First-principles data

According to r²SCAN+rVV10, polar orthorhombic (Pca21) ZrO2 with Y on 6.25% of the cation sites and Nb on 6.25% of the cation sites ((001) film at 0% biaxial strain, one quasi-random Zr28Y2Nb2O64 cell, uniform polarization reversal with oxygen crossing the cation planes, through Pbcm) has a transition-state cell volume normalised by the number of cation sites of 33.27 Å³ and a theoretical energy band gap (at the transition state) of 3.72 eV.

According to PBEsol, a single Ir adatom at a B-type step on Ir(111) with Sb in every other edge site (remark: the same calculation in r2SCAN+rVV10 missed its lab check on barriers; the adatom is metastable, as it's lower once it enters or rearranges the surface; the added element's arrangement is assumed) has a hopping activation energy on the upper side of the step, on the terrace of 0.332 eV, an Ea for hopping along the step foot of 0.862 eV, a hopping barrier for interlayer transport down the step, measured from the upper-edge site of 1.121 eV, an EES (hopping), descent saddle relative to terrace saddle of 0.739 eV, a step-down diffusion barrier via atomic exchange, relative to the upper-edge site of 0.517 eV and an EES (exchange), descent saddle relative to terrace saddle of 0.136 eV.

At the r²SCAN+rVV10 level, oxygen-deficient monoclinic HfO₂ (P21/c) with Al at a cation fraction of 12.5%, compensating vacancies at 3.12% of the oxygen positions and plane-by-plane dopant filling of contiguous cation planes normal to the polar cell's b axis (Hf₂₈Al₄O₆₂ supercell, cell shape and volume relaxed to zero stress) shows an average Bader charge of Al of 2.59 e, an average Bader charge of Hf of 2.72 e and an average Bader charge of O of -1.40 e.

At the RPBE//rev-vdW-DF2 level, the surface reaction HCl* + O* → OH* + Cl* on the Si-terminated Mo₅Si₃(110) surface shows a transition-state energy relative to the separately adsorbed reactants of 0.26 eV.